Calculated properties

ZrTaSnSe<sub>2</sub>S<sub>4</sub>, two-dimensional structure by GGA-PBE → average nearest-neighbor distance ⟨d<sub>NN</sub>⟩ 2.544 angstrom, vertical distance between the top and bottom atoms 3.232 angstrom, length of lattice vector a 3.641 angstrom, b lattice parameter 19.33 angstrom, avg. distance from S to its 3 NNs 2.558 angstrom, avg. distance from Se to its 3 NNs 2.707 angstrom
ordered Mg<sub>0.75</sub>Zn<sub>0.25</sub>O (11-20) [R-3m, rhombohedral], 4.5 Å slab by GGA-PBE → average nearest-neighbor distance ⟨d<sub>NN</sub>⟩ 2.056 angstrom, slab thickness between the outermost nuclei 2.966 angstrom, shortest interatomic distance d<sub>min</sub> 1.994 angstrom
Si<sub>7</sub>C [P-1, triclinic], N-for-C substitution, sublattice concentration 1/4 by PET-OMAD-S (machine-learned potential) → energy of substitution -1.07 eV
VW<sub>3</sub>Si<sub>8</sub> (010) [Immm, orthorhombic], 3.9 Å slab by r2SCAN+rVV10 → average DOS within approximately ±0.2 eV of the Fermi level 1.002 states/eV per atom
rhombohedral GeTe (11-20), 4.2 Å slab by LDA → ionisation energy 5.06 eV
AgTcO<sub>4</sub> (001) [I4<sub>1</sub>/a, tetragonal], 11.1 Å slab by rSCAN → ionisation energy 7.05 eV
Mo<sub>2</sub>Cr (110) [I4/mmm, tetragonal], 10.9 Å slab by GGA-PBE (remark: doubtful) → work function 4.52 eV
V2HfSi [Fm-3m], (110) surface, 6.5 Å film by GGA-PBE (remark: doubtful: it includes the strain energy of another functional's geometry) → surface formation energy 1.97 J/m^2
Pt<sub>2</sub>Si<sub>3</sub> (0001) [P6<sub>3</sub>/mmc, hexagonal], 6.0 Å slab by r²SCAN (remark: doubtful) → average DOS within approximately ±0.2 eV of the Fermi level 0.311 states/eV per atom
w-BN (10-10), 15.5 Å slab by PET-OMat-S (machine-learned potential) → surface formation energy 2.07 J/m^2
ordered W<sub>0.5</sub>Mo<sub>0.5</sub>C [Pmm2, orthorhombic], neutral C vacancy (next to 4 Mo and 2 W), supercell of 32 atoms by PW91 (remark: doubtful) → average DOS within approximately ±0.4 eV of the Fermi level 0.261 states/eV per atom
δ-GaSe, two-dimensional structure, 1-layer-thick film by LDA → reciprocal of the direction-averaged inverse hole effective mass 3.067 m_0
LaB4C2 [Amm2], S substituting for C, 1 in 8 by GGA-PBE → energy of substitution -0.19 eV
zincblende InP [F-43m, cubic] by WC → computed band gap 0.34 eV [experimental value: band gap = 1.35 eV (cubic (-43m))]
Ba<sub>4</sub>HfZrSn<sub>2</sub>O<sub>12</sub> [I4/mmm, tetragonal] by optB88-vdW → electron effective mass m* 0.30 m_0
osbornite (TiN), (001)-oriented surface, 12.7 Å slab by GGA-PBEsol → work function 3.04 eV [experimental value: TiN (Fm-3m): work function = 3.75 eV]
ε-Ti<sub>2</sub>N (001) [P4<sub>2</sub>/mnm, tetragonal], 7.6 Å slab by GGA-PBEsol → average DOS within approximately ±0.2 eV of the Fermi level 0.919 states/eV per atom
CuSnO<sub>2</sub> [P4mm, tetragonal], two-dimensional structure, 4-layer by LDA+U (remark: doubtful) → work function 5.48 eV
SiGe [Iba2], Al substituting for Ge, 1 in 16 by GGA-PBE → energy of substitution 0.10 eV
15R-SiC, In-for-Si substitution (site 3 of 5), sublattice concentration 1/20 by GGA-PBE (remark: doubtful: the moment doesn't fit the electron count, so bands are partly filled on this k-mesh) → cell spin magnetic moment 0.778 μ_B, largest on-site spin moment 0.129 μ_B
ZrWC2, (11-20) film, about 9 Å thick (on the ordered crystal's own axes), with Mo for the outermost W by GGA-PBE → average DOS within approximately ±0.2 eV of the Fermi level 0.584 states/eV per atom
ilmenite CdSnO<sub>3</sub> (0001) [R-3, rhombohedral], 20.0 Å slab by GGA-PBEsol → electron affinity 5.11 eV
TiSn<sub>3</sub>S<sub>5</sub>Se<sub>3</sub> [P3m1, trigonal] by PBE+D3(BJ) → length of lattice vector a 3.660 angstrom, length of lattice vector c 23.52 angstrom
Rb<sub>4</sub>Au<sub>7</sub>Sn<sub>2</sub> [R-3m, rhombohedral], Cs-for-Rb substitution (17-fold site), sublattice concentration 1/8 by PET-MAD-S 1.6 (machine-learned potential) → energy of substitution -0.07 eV